crystal; space group; expt.; method; density ρ [g/cm³]; average distance from each atom to its closest neighbor [Å]; lattice constant a [Å]; minimum pair distance r_min around La sites [Å]
LaTe2; Pa-3; LaTe2 (Fe2As structure, P4/nmm): density = 6.82 g/cm³; r2SCAN+D3(BJ); 5.620; 3.223; 7.752; 3.223